Calculated properties

SrMgZnAl2 (I-4m2) by WC => ΔEf -0.20 eV/atom
rock salt niobium nitride by WC => DOS near EF (about ±0.4 eV) 0.461 states/eV per atom